P_{Si}-V_{Si} in zincblende SiGe (chemically ordered alloy, total spin moment of 2 μ_B in the -1 charge state and 1 μ_B in the -2 charge state) was studied in DD-r²SCAN (remark: the same atoms are lower as another defect; the spin is unsure; such values missed their lab check), where its emission width at 0 K (hole capture at charge -2) equals 0.10 eV.
the reaction Sc(Me-amd)Cp2* → ScCp2* + Me-amd* on Al/Sc-terminated Al3Sc(111) precovered with 2.0 (Cp) per nm² (2.03 nm² cell, Me-amd: N,N'-dimethylacetamidinate) was studied in rev-vdW-DF2 (remark: this method missed its lab check on clean surfaces' barriers; the barrier may be too high, as the path starts above the reactants' lowest state; the layer rearranges into a higher form than its reference, and a lower one may exist; DFT didn't follow the whole path), where its activation barrier from the adsorbed reactant equals 2.68 eV and its energy of the transition state relative to the gas-phase reactant equals 1.64 eV.
Within PW6B95-D3(BJ)//ωB97X-D3(BJ) (ωB97X-V for some structures), the reactant complex of the gas-phase ligand exchange Ni(acac)2 + SiH2I2 → Ni(acac)I + SiH2IOC(CH3)(CHC(CH3)(O)) (triplet; acac: acetylacetonate) (remark: not checked against measurements; a ground state's spin is unsure) is found to have an enthalpy at 298 K relative to the separated reactants of -35.3 kJ/mol.
the fourth transition state in the aqueous cleavage of the Si-O bond of Si(CH3)(OH)2-OSi(OH)3 (a cluster model of a low-k organosilicate) by HF2⁻ with NH4⁺ (3 further explicit waters, etchant at 1 mol/L, its parts already together, associative path; at this point: Si-O breaks) was studied in ωB97M-V/SMD//B3LYP-D4, where its Si-O Wiberg bond order (bond to the leaving group) equals 0.19, its intrinsic atomic orbital charge on the central Si equals 1.86 e and its intrinsic atomic orbital charge on the leaving O equals -0.89 e.
Re_{Co}-V_{Co} in hcp cobalt (space group P63/mmc, hexagonal) (in the lowest-energy configuration along its migration path) was studied in RPBE, where its local moment on the solute equals -0.4 μB and its change in the total moment from the defect equals -4.9 μB.
the elementary step SiH3Cl(ads) → SiH3(ads) + Cl(ads) on CO-precovered (5.7 nm⁻²) δ-Ni2Si(100) with Ni termination, indexed in the b < a < c setting (simulation cell of 1.05 nm² in the surface plane) was studied in harmonic transition-state theory on r²SCAN+rVV10//rev-vdW-DF2 (remark: the same calculation in rev-vdW-DF2 missed its lab check on clean surfaces' barriers; the barrier may be too high, as the path starts above the reactants' lowest state; the layer rearranges into a higher form than its reference, and a lower one may exist; no saddle was found on the path), where its log10 of the reaction probability per collision from the gas (300 °C, if the layer doesn't block it) equals 0.0.
the cleavage of the Al–P bond by aqueous OH⁻ in the Al(OH)2(H2O)-PH2 cluster model of AlP (3 additional explicit water molecules, 1 M etchant, hydrolysis) was studied in ωB97M-V/C-PCM//B3LYP-D4 (remark: this method missed its lab check; in ωB97M-V/SMD it lies below a neighboring minimum, so is no barrier from that side; includes the metal's uptake of water; the metal may hold too few waters), where its Gibbs energy of the second transition state relative to the separated reactants (H transfer, 25 °C) equals -81.1 kJ/mol.
The etch step (*N)2(*NH)SiF + HF(g) + HF(g) → (*N)(*NH)SiF2 + *NH + HF(g) (HF breaking the Si-N back bond (to *N), with a second HF as the proton's relay) on amorphous Si3N4 with 4.3 NH2 and 4.3 NH per nm² (at the Si that starts bonded to F at 1.61, N at 1.70, N at 1.78 and N at 1.82 Å, whose 1.78 Å bond breaks, 1.16 nm² cell) was studied in r²SCAN+rVV10 (remark: this method missed its lab check on barriers; a higher saddle may lie on the way; its edge-sharing tetrahedra may be unusually reactive; one patch of a glass that a learned potential made; one site of one small amorphous model; the surface is metastable, as it has a lower form), where its transition-state energy (relative to the separated reactants) equals -0.23 eV and its reverse barrier (from the adsorbed products) equals 1.72 eV.